Within band alignment in G0W0 (on r2SCAN's bands), the (100) facet of sodium hexafluoroarsenate(V) (Fm-3m, #225) is found to have a quasiparticle ionisation energy (IE) from G_0W_0 of 13.59 eV and a one-shot GW electron affinity at the most stable facet of 1.84 eV.

Within band alignment in G0W0 (on r2SCAN's bands), the (100) facet of Al2Ge2O7 (P2_1/c, #14) is found to have a quasiparticle ionisation energy (IE) from G_0W_0 of 10.83 eV and a one-shot GW electron affinity at the most stable facet of 4.07 eV.

Within r2SCAN (on a learned potential's structures, which DFT didn't relax again where its forces were small, with any size correction from that potential's own relaxations), dmitryivanovite (calcium monoaluminate) (remark: here with no correction for the supercell's size) is found to have a migration energy Em of Cu_i along the easiest route of 1.717 eV.

Within r²SCAN, ZnBe2Se3 (Cc, #9) is found to have a donor level depth EC − ED (hydrogenic model) of 87.3 meV, a donor Bohr radius of 9.9 Å and an effective static dielectric constant seen by a point charge of 8.3.

Within HSE06, Ca3Hf2O7 (Cmc21) is found to have a calculated lowest direct bandgap of 6.26 eV.

Within HSE06, Li2AlBO4 (I-4) is found to have a HSE06 bulk modulus of 128 GPa, a shear modulus (HSE06) of 79 GPa and a Young's modulus calculated with HSE06 of 197 GPa.

Within r²SCAN, LaIr2B2C (I4/mmm) is found to have a theoretical density of 11.74 g/cm³, an energy relative to competing phases of 68 meV per atom, a cohesive energy of the solid of 7.00 eV atom⁻¹ and a N(EF) of 0.37 per eV per atom.

Within r2SCAN, against HSE06's band edges, interstitial O in AlSiCN (P3m1) is found to have a donor ionization energy of 3.56 eV, an acceptor charge transition level referenced to the VBM of 2.89 eV and a deepest defect level measured from the nearest band edge of 1.52 eV.

Within r²SCAN, Ga4Sb2O9 (Pbam, #55) is found to have a formation enthalpy of -1.9 eV atom⁻¹.

RbMo3Te3 (P63/m) was studied in r2SCAN+rVV10, where its formation enthalpy equals -0.6 eV atom⁻¹.

Within r²SCAN, Zr13Zn2 (P-1) is found to have an atomic volume of 22 A^3/atom.

Ag on Zn's site in Mg2ZnS3 (Cc) was studied in the study of a defect (r2SCAN, against HSE06's band edges, with one trapped carrier's self-interaction removed), where its defect formation energy at mid-gap under the most favorable growth conditions equals 0.34 eV.

Y3Ni6Al2 (Im-3m) was studied in r²SCAN, where its net spin moment equals 0.0 μB/atom.

Within r²SCAN, Ga14AlTiO24 (P1, #1) is found to have a calculated electronic band gap of 0.0 eV.

Ag on Al's site in InAl3P4 (P-43m) was studied in the study of a defect (r2SCAN, against HSE06's band edges, with one trapped carrier's self-interaction removed), where its defect formation energy at mid-gap under the most favorable growth conditions equals 1.72 eV.

Within r²SCAN, the (10-10) facet of D019 Mn3Ga is found to have a H adsorption energy (r2SCAN) of -0.46 eV, a S adsorption energy (r2SCAN) of -2.22 eV and an E_ads(H) − E_ads(S) (r2SCAN) of 1.75 eV.